Within LDA, a bilayer of α-In2Se3-type In2S3 (fourfold side up) on α-In2Se3-type In2S3 (fourfold side down) midway between AbBcA BaCcB and AbBcA CbAaC stacking (sites labeled bottom to top, uppercase for anions, external vertical electric field D/ε0, upward taken as positive, frozen geometry) (remark: not checked against measurements) is found to have an energy relative to AbBcA BaCcB stacking at 2 V/nm of 22.88 meV per unit cell.